Computed values

| Formula | Space group | Theory | Remark | Calculated band gap [eV] |
|---|---|---|---|---|
| MgAl10O16 | No. 160 | DFT-HSE06 | - | 6.57 |
| NaLaAl4Si4 | No. 164 | DFT-PBEsol | - | 0.00 |
| Cs2K4Pd3C6 | No. 157 | DFT-HSE06 | - | 2.42 |
| Zn2SnSi2As2Se | No. 115 | DFT-HSE06 | without spin-orbit coupling | 0.08 |